crystal & symmetry & method & result \\
\hline
Sn3Ge & No. 115 & r²SCAN+rVV10 & density ρ 5.63 g/cc; decomposition energy (negative if stable) 39 meV per atom; atomization energy per atom 3.58 eV/atom; N(EF) 0.04 per eV per atom \\
BiGaS3 & No. 14 & r²SCAN+rVV10 & density ρ 4.96 g/cc; decomposition energy (negative if stable) 31 meV per atom; atomization energy per atom 3.57 eV/atom \\
BaRhHf7O16 & No. 146 & r²SCAN0 & density ρ 9.36 g/cc \\
Y6Ni2Hg & No. 71 & r²SCAN & density ρ 6.23 g/cc; decomposition energy (negative if stable) 10 meV per atom; atomization energy per atom 4.16 eV/atom; N(EF) 0.94 per eV per atom \\
Ba12PtAu6 & No. 204 & r²SCAN & density ρ 6.66 g/cc; decomposition energy (negative if stable) 123 meV per atom; atomization energy per atom 3.18 eV/atom; N(EF) 1.00 per eV per atom \\
Ti5NbC3 & C2/m & r²SCAN & density ρ 5.10 g/cc; decomposition energy (negative if stable) 42 meV per atom; atomization energy per atom 6.56 eV/atom; N(EF) 0.56 per eV per atom \\
AgBiPtS2 & Cmc21 & r²SCAN & density ρ 8.65 g/cc; decomposition energy (negative if stable) 115 meV per atom; atomization energy per atom 3.61 eV/atom \\
VTe2I2 & No. 12 & r²SCAN+D4 & density ρ 5.57 g/cc; decomposition energy (negative if stable) 180 meV per atom \\
Gd3BiO3 & C2/m & r²SCAN & density ρ 8.81 g/cc; decomposition energy (negative if stable) 8 meV per atom; atomization energy per atom 6.23 eV/atom \\
Cr8Hf7MoF48 & No. 139 & PBE0 & density ρ 3.99 g/cc; decomposition energy (negative if stable) 25 meV per atom \\
TcPt8 & No. 139 & r²SCAN & density ρ 20.12 g/cc; decomposition energy (negative if stable) 6 meV per atom; atomization energy per atom 5.82 eV/atom; N(EF) 1.30 per eV per atom \\
LaAu2In4 & Pnma & r²SCAN & density ρ 10.03 g/cc; decomposition energy (negative if stable) -5 meV per atom; atomization energy per atom 3.47 eV/atom; N(EF) 0.30 per eV per atom \\
CaCdGa & No. 62 & r²SCAN+rVV10 & density ρ 5.34 g/cc; decomposition energy (negative if stable) 20 meV per atom; atomization energy per atom 2.66 eV/atom; N(EF) 0.38 per eV per atom \\
Zr4CoCu3 & No. 25 & r²SCAN & density ρ 7.38 g/cc; decomposition energy (negative if stable) 36 meV per atom; atomization energy per atom 5.05 eV/atom; N(EF) 0.63 per eV per atom \\
Ru3P2 & No. 115 & r²SCAN & density ρ 8.71 g/cc; decomposition energy (negative if stable) 230 meV per atom; atomization energy per atom 5.45 eV/atom; N(EF) 0.75 per eV per atom \\
BiPuO4 & No. 141 & r²SCAN & density ρ 10.80 g/cc; atomization energy per atom 5.13 eV/atom; N(EF) 0.26 per eV per atom \\
BaAg5 & No. 191 & r²SCAN & density ρ 8.26 g/cc; decomposition energy (negative if stable) -10 meV per atom; atomization energy per atom 2.89 eV/atom; N(EF) 0.56 per eV per atom \\
BiIn3Te2 & P3m1 & r²SCAN+rVV10 & density ρ 6.12 g/cc; decomposition energy (negative if stable) 48 meV per atom; atomization energy per atom 2.84 eV/atom; N(EF) 0.01 per eV per atom \\
CaZn7Ni8O16 & No. 166 & r²SCAN+U & density ρ 6.57 g/cc; decomposition energy (negative if stable) 68 meV per atom \\
Ta3Te2 & No. 139 & r²SCAN+D4 & density ρ 11.72 g/cc; N(EF) 0.46 per eV per atom \\
Co3RuO8 & No. 71 & r²SCAN & density ρ 6.25 g/cc; decomposition energy (negative if stable) -5 meV per atom; atomization energy per atom 4.76 eV/atom; N(EF) 0.25 per eV per atom \\
Sn8Po(CN)(SCN)7F8 & No. 8 & r²SCAN+rVV10 & density ρ 3.61 g/cc; decomposition energy (negative if stable) 272 meV per atom; atomization energy per atom 4.59 eV/atom \\
Ti3B2 & No. 127 & r²SCAN & density ρ 4.64 g/cc; decomposition energy (negative if stable) 77 meV per atom; atomization energy per atom 5.92 eV/atom; N(EF) 0.52 per eV per atom \\
LaPdSn2 & No. 63 & r²SCAN & density ρ 7.89 g/cc; atomization energy per atom 4.46 eV/atom; N(EF) 0.42 per eV per atom \\